Formula, System, Functional, Remark, Barrier height from the separately adsorbed reactants [eV]
reaction Ru(PhEt)(chd)* + O* → Ru(cyclo[CH2CHCHCHCHCH])(PhEt)* + OH* on Ru(10-15), "PhEt: ethylbenzene, chd: 1,3-cyclohexadiene", optB88-vdW//rev-vdW-DF2, "the same calculation in rev-vdW-DF2 missed its lab check; a bond is so stretched that an adsorbate may be little more than its pieces; the barrier may be far too high, as the path may not begin at the reactant's lowest pose", 1.62
reaction Rh(CH₂CHCH₂)₃* + O* → Rh(CH₂CHCH₂)₂(CH₂CHCH)* + OH* on the Rh(211) surface, -, optB88-vdW//rev-vdW-DF2, the same calculation in rev-vdW-DF2 missed its lab check, 1.26
Langmuir–Hinshelwood step cyclo[CCHCHCHCH](a) + O(a) → cyclo[CCCHCHCH](a) + OH(a) over Mo(111), -, RPBE//rev-vdW-DF2, -, 1.01
reaction CH₂CHCCH₂* + O* → CH₂CCHCH* + OH* on the Ir(111) surface, -, optB88-vdW//rev-vdW-DF2, the same calculation in rev-vdW-DF2 missed its lab check, 1.47